compound	symmetry	system	theory	remark	defect formation energy [eV]	experiment
Ga2AlP3	P3m1, trigonal	neutral Vac_Al (site 1 of 2), 36-atom cell, from the pure elements	PBE	doubtful: it includes the strain energy of another functional's geometry	4.58	-
ScCu2InO4	P-3m1, trigonal	neutral Vac_In, 32-atom cell, from the pure elements	PBEsol	-	6.00	-
BaPtSi3	I4mm, tetragonal	neutral Pt_i, 25-atom cell, from the pure elements	PBEsol	-	1.11	-
zinc-blende BeSe	F-43m, cubic	neutral Se_i, 54-atom cell, Be-rich	LDA	doubtful: it includes the strain energy of another functional's geometry	5.60	-
NbW4	I4/mmm	neutral W vacancy (next to 4 Nb and 4 W), 25-atom cell, Nb-rich	SCAN	doubtful: it includes the strain energy of another functional's geometry	3.79	-
Ni2CuAl3	Cmmm, orthorhombic	neutral Ni_Cu, 24-atom cell, from the pure elements	PET-OMat-S (machine-learned potential)	-	-0.85	-
NaCo5O3F5	Cm, monoclinic	neutral Vac_Co (next to 4 F and 2 O), 28-atom cell, from the pure elements	PBE	not the ground state; doubtful	-0.22	-
SnGeSi10	P1, triclinic	neutral Li_i, 24-atom cell, from the pure elements	PET-OMat-S (machine-learned potential)	-	0.14	-
Ta3TiC4	P4/mmm, tetragonal	neutral Vac_Ta (site 2 of 2), 32-atom cell, from the pure elements	RPBE	doubtful: it includes the strain energy of another functional's geometry	4.20	-
CuPt-ordered GaP0.5As0.5	-	neutral As_Ga (next to 3 As and 1 P), 28-atom cell, from the pure elements	LDA	doubtful: it includes the strain energy of another functional's geometry	2.07	-
Hf2TiC3	P-3m1	neutral C vacancy (next to 6 Hf), 24-atom cell, from the pure elements	PBEsol	-	1.38	-
ordered MoS1.5Se0.5	Pmn21, orthorhombic	neutral Vac_Mo (next to 3 S and 3 Se), 24-atom cell, from the pure elements	r2SCAN+rVV10	doubtful: it includes the strain energy of another functional's geometry	6.06	-
epsilon-Ti2N	P42/mnm, tetragonal	neutral Vac_Ti, 24-atom cell, N-rich	PET-MAD-S 1.6 (machine-learned potential)	-	1.29	-
Nb6InSn	Pm-3, cubic	neutral Vac_In, 32-atom cell, from the pure elements	PBE	-	3.43	-
6H-ZnS	-	neutral Zn_i, 36-atom cell, S-rich	PBEsol	doubtful: it includes the strain energy of another functional's geometry	4.20	-
C3Si	P-4m2, tetragonal	neutral Si_C (next to 2 C and 2 Si), under +1% of biaxial strain in the (001) plane, 32-atom cell, Si-rich	WC	doubtful: it includes the strain energy of another functional's geometry	3.51	-
VNbSe4	P-6m2, hexagonal	neutral Va_Se (next to 3 V), 24-atom cell, from the pure elements	PBE	doubtful: it includes the strain energy of another functional's geometry	1.57	-
VTaNbC3	P3m1, trigonal	neutral C_i, 24-atom cell, from the pure elements	LDA	-	4.59	-
face-centered cubic Pt	-	neutral Vac_Pt, 27-atom cell, from the pure elements	PW91	doubtful: it includes the strain energy of another functional's geometry	0.71	Pt (Fm-3m): vacancy formation energy 1.3 eV (approximate value)
YCoGa5	P4/mmm, tetragonal	neutral Vac_Ga (12-fold site), 28-atom cell, from the pure elements	r2SCAN	doubtful: it includes the strain energy of another functional's geometry	1.26	-
Al3NO3	R-3m, rhombohedral	neutral N_i, 28-atom cell, from the pure elements	PBEsol	doubtful	5.46	-
Ti2TaNbRu4	P4/mmm, tetragonal	neutral Ru_Ta, 32-atom cell, from the pure elements	PET-OMat-S (machine-learned potential)	-	1.02	-
BaSrHfTiO6	F-43m, cubic	neutral Sr_Ba, 40-atom cell, from the pure elements	PBEsol	doubtful: it includes the strain energy of another functional's geometry	0.15	-
ScInZr2N4	R3m, rhombohedral	neutral In_Zr (site 1 of 2), 32-atom cell, from the pure elements	r2SCAN+rVV10	doubtful: it includes the strain energy of another functional's geometry	5.35	-